According to r2SCAN meta-GGA, ordered Hg₀.₂Zn₀.₈Te (No. 160) has a mean atomic volume of 30 Å³ per atom.
According to rVV10, MnSnSe₄ (No. 12) has a magnetization M of 0.5 μB per atom.
At the PET-MAD-S 1.6 (machine-learned potential) level, HfTiV3Mo2 (C2/m) shows a mean atomic volume of 16 Å³ per atom.
According to r2SCAN+D3(BJ), VS₂H (No. 160) has a photon energy at which the absorption coefficient reaches 10 μm⁻¹ of 2.216 eV, a reflectivity at 589 nm of 44.80 %, a n(589 nm) of 5.046, an imaginary part of the refractive index at 589 nm of 0.093, a n(193 nm) of 1.049 and an imaginary part of the refractive index at 193 nm of 2.274.
At the SCAN level, the (110) surface of MgSnSb2 (I-42d) (9.2 Å film) shows an electron affinity χ of 4.5 eV.
According to HSE06 hybrid DFT, a silicon atom occupying a carbon lattice site in Hf₂PbC (No. 194) (1 of 8 replaced) has a DOS within ~0.4 eV of E_F of 0.336 states/eV per atom.
According to PBE0@PBE, the (112̄0) face of Ba₂TlPCl₂ (No. 187) (4.4 Å thick layer) has a theoretical band-gap energy of 1.8 eV.
According to HSE06 hybrid DFT, Cu₃AgBi₂O₈ (No. 2) (remark: doubtful: it includes the strain energy of another functional's geometry) has a ΔH_mix relative to Cu₂BiO₄ (I41/a) and Ag₂BiO₄ (I41/a) of -16.89 meV per atom.
According to DFT-LDA, a cobalt atom occupying a palladium lattice site in ScPdAg (No. 107) (1 of 9 replaced) has a DOS within ~0.4 eV of E_F of 0.642 states/eV per atom, a spin polarisation of the electronic states near the Fermi level of -13.30 %, a total magnetic moment per cell of 1.087 Bohr magnetons and a maximum spin magnetic moment on a single atom of 1.093 Bohr magnetons.
According to HSE12, the (110) face of Sc₈AgGa₂ (No. 12) (8.9 Å thick layer) (remark: doubtful: it includes the strain energy of another functional's geometry) has a surface energy per unit area of 1.4 J/m2.
At the vdW-DF2 level, a tin atom occupying a silicon lattice site in ZrCo₃Si₂ (No. 191) (1 of 12 replaced) (remark: doubtful: it includes the strain energy of another functional's geometry) shows a substitution energy E_sub of 2.5 eV.
According to r2SCAN-L, ordered Hg₀.₂Zn₀.₈S (No. 82) has a theoretical widest DOS gap near the Fermi level E_F of 1.679 eV and a theoretical E_LUMO − E_HOMO of 1.679 eV.
According to r2SCAN+D3(BJ)-ATM, Cu₅Si₁₀Ge₂P₁₃ (No. 8) (widely separated impurity pair) has a theoretical E_LUMO − E_HOMO of 0.104 eV.
According to rSCAN, RuBiO₄ (No. 63) (remark: doubtful: it includes the strain energy of another functional's geometry) has an E_form of -1.2 eV per atom.
At the r2SCAN meta-GGA level, the (010) surface of CoPdAu2Sn4 (C2/m) (8.3 Å film) shows an average nearest-neighbor distance ⟨d_NN⟩ of 2.596 Å, a vertical distance between the film's topmost and bottommost nuclei of 6.301 Å and a minimum distance between any two atoms of 2.503 Å.
At the DFT (PBEsol) level, the (100) face of Mn₂Fe (No. 12) (13.0 Å thick layer) (remark: doubtful) shows a surface energy per unit area of 3.7 J/m2.
At the WC level, La2NiPtPd4B (I4mm) shows a DOS within ~0.4 eV of E_F of 0.383 states/eV per atom.
According to HSE06 hybrid DFT, a chlorine atom occupying a bromine lattice site (next to 2 Mg and 1 Ni) in Mg₂NiBr₆ (No. 12) (1 of 18 replaced) (remark: doubtful: it includes the strain energy of another functional's geometry) has a substitution energy E_sub of -0.4 eV.
According to HSE12s, Ca₃Pd₇Ag₂ (No. 12) has a DOS within ~0.4 eV of E_F of 0.273 states/eV per atom.
According to DFT (PBEsol), the (100) surface of Zn5S2SeTe2 (I-4m2) (8.1 Å film) has an electron affinity χ of 3.7 eV.
At the r2SCAN meta-GGA level, the (110) surface of Ti2CoZn (P4/mmm) (6.3 Å film) shows a surface energy per unit area of 1.7 J/m2.
According to DFT (PBEsol), CaPbMo₂O₈ (No. 82) has an E_form of -2.2 eV per atom.
At the vdW-DF2 level, the (110) face of TiVCrMn (No. 99) (4.1 Å thick layer) (remark: doubtful: the cells may be in different spin or electronic states, so their differences needn't come from the stated change) shows a work function φ of 3.8 eV.
At the DFT (PBEsol) level, the (101̄1) face of ZrTa₂Ir₂Ga₂ (No. 166) (7.4 Å thick layer) shows a theoretical band-gap energy of 0.0 eV.